vacant oxygen site near the boundary between (11-20)-oriented ZnO and its amorphous Al2O3 overlayer, 5.6 Å into the ZnO from interface 2, at a site bonded to 4 Zn
functional: r²SCAN
remark: one site in one model; the same calculation in HSE06 missed its lab check
thermodynamic charge transition level ε(+2/0) referenced to the ZnO valence band maximum: 0.67 eV